W5AuBi (space group P3m1, no. 156) | r2SCAN meta-GGA | ΔH_f 0.04 eV atom⁻¹
La3Si3Sb (space group C2/m, no. 12) | r2SCAN meta-GGA | ΔH_f -0.92 eV atom⁻¹
Zr3B2P8O24F10 (space group P-1) | r²SCAN+rVV10 | ΔH_f -2.86 eV atom⁻¹
ZrRuF8 (space group P2/m, no. 10) | r²SCAN+rVV10 | ΔH_f -2.98 eV atom⁻¹
AlZr2Se6 (space group R-3m, no. 166) | r²SCAN+rVV10 | ΔH_f -1.22 eV atom⁻¹
PtBe2B2 (space group Pmmn, no. 59) | r2SCAN meta-GGA | ΔH_f -0.06 eV atom⁻¹
alpha-bismuth oxide (space group P21/c, no. 14) | r2SCAN meta-GGA | ΔH_f -1.21 eV atom⁻¹ [measured: formation enthalpy = -573.9 kJ/mol]
Cu5BeTe8Cl8 (space group Ibam, no. 72) | optB86b-vdW | ΔH_f -0.53 eV atom⁻¹
Ca2VO3 (space group P-3m1, no. 164) | r²SCAN+U | ΔH_f -2.90 eV atom⁻¹
FeAl2Ge (space group I4mm) | r2SCAN meta-GGA | ΔH_f 0.02 eV atom⁻¹
Fe2AlSn (space group Pmn21, no. 31) | r2SCAN meta-GGA | ΔH_f 0.11 eV atom⁻¹
Ni2InGaO5 (space group P-1, no. 2) | r²SCAN+U | ΔH_f -1.63 eV atom⁻¹